Simulation summary

- Ni3Si (100) on BaSrTi2O6 (110) [perovskite (100)]: r2SCAN+rVV10 with HSE06 band edges (remark: this method failed a lab check: a barrier's change between two metals on one substrate) electron barrier height 0.40 eV, hole barrier height 2.90 eV
- YIn3 on a ZnO (0001) substrate: r2SCAN with HSE06 band edges (remark: this method failed its lab check) electron barrier height -0.66 eV, hole barrier height 3.16 eV
- Nb3In on c-BN(110): r2SCAN with HSE06 band edges (remark: this method failed its lab check) electron barrier height 2.83 eV, hole barrier height 2.95 eV
- Rh (111) on a BaWO4 (101) (scheelite type) substrate: r2SCAN+rVV10 with HSE06 band edges electron barrier height 2.37 eV
- Fd-3m LaRh2(110) on I-43d Th3Sb4(110): r2SCAN+rVV10 with HSE06 band edges (remark: this method failed a lab check: a barrier's change between two metals on one substrate) electron barrier height -0.03 eV, hole barrier height 0.16 eV
- Ir2Si on an InGaAs2 (110) substrate: r2SCAN with HSE06 band edges (remark: this method failed its lab check) electron barrier height -0.34 eV, hole barrier height 0.86 eV
- PtSb on a Si (001) substrate: r2SCAN with HSE06 band edges (remark: this method failed its lab check) electron barrier height 0.75 eV, hole barrier height 0.37 eV
- HfSi2 on Si(111), with segregated In: r2SCAN with HSE06 band edges (remark: this method failed its lab check) electron barrier height 0.48 eV, hole barrier height 0.64 eV
- Fm-3m InTe(110) on R3m GeTe(11-20): r2SCAN+rVV10 with HSE06 band edges (remark: this method failed a lab check: a barrier's change between two metals on one substrate) electron barrier height 0.48 eV
- TaAs2 (20-1) on PrN (100): r2SCAN+rVV10 with HSE06 band edges (remark: this method failed a lab check: a barrier's change between two metals on one substrate; 4f levels left out) electron barrier height 0.11 eV, hole barrier height 0.31 eV
- Zr2Ga on a Ge (001) substrate: r2SCAN with HSE06 band edges (remark: this method failed its lab check) electron barrier height 0.46 eV, hole barrier height 0.20 eV
- P63/mmc Os(10-11) on Pbca HfO2(010): r2SCAN+rVV10 with HSE06 band edges (remark: this method failed a lab check: a barrier's change between two metals on one substrate) electron barrier height 2.22 eV, hole barrier height 3.79 eV
- Os(0001) on BeAl2O4(100) (olivine structure): r2SCAN+rVV10 with HSE06 band edges electron barrier height 5.32 eV
- NbGa3 on a ZnSe (001) substrate: r2SCAN with HSE06 band edges (remark: this method failed its lab check) electron barrier height 0.76 eV, hole barrier height 1.53 eV
- Ti5Si3(0001)/Si0.5Ge0.5(111) interface: HSE06 hybrid DFT (remark: an idealized interface; the same calculation in r2SCAN failed its lab check) Schottky barrier height for electrons 0.62 eV, ΦBp 0.30 eV
- Pt2Sn3 on a Si (111) substrate: r2SCAN with HSE06 band edges (remark: this method failed its lab check) electron barrier height 0.54 eV, hole barrier height 0.58 eV
- CuAl2 on AlN(10-10): r2SCAN with HSE06 band edges (remark: this method failed its lab check) electron barrier height 2.61 eV, hole barrier height 3.00 eV
- PdSn3 on an AlN (000-1) substrate: r2SCAN with HSE06 band edges (remark: this method failed its lab check) electron barrier height 2.82 eV, hole barrier height 2.79 eV
- CuAl (11-2) on SrBiO3 (10-1): r2SCAN+rVV10 with HSE06 band edges (remark: this method failed a lab check: a barrier's change between two metals on one substrate) electron barrier height 0.18 eV, hole barrier height 0.91 eV
- amorphous Hf0.7Ga0.3O1.59N0.18/GaN interface: r2SCAN with hybrid band edges (remark: a learned potential made the glass; this method failed a lab check: barrier for electrons) conduction band step from GaN to Hf0.7Ga0.3O1.59N0.18 1.581 eV
- PtIn2 (111) on Sb2Se3 (100): r2SCAN+rVV10 with HSE06 band edges (remark: this method failed a lab check: a barrier's change between two metals on one substrate) electron barrier height 0.30 eV, hole barrier height 1.04 eV
- Ru (10-10) on TaRuSb (110): r2SCAN+rVV10 with HSE06 band edges (remark: this method failed a lab check: a barrier's change between two metals on one substrate) electron barrier height 0.72 eV, hole barrier height 0.52 eV
- Sn (100)/monolayer h-BN junction: r2SCAN+rVV10 with HSE06 band edges electron barrier height 2.775 eV, hole barrier height 2.845 eV
- LuMg (100) on SiO2 (001) [P41212]: r2SCAN+rVV10 with HSE06 band edges (remark: this method failed a lab check: a barrier's change between two metals on one substrate) electron barrier height 1.93 eV, hole barrier height 5.63 eV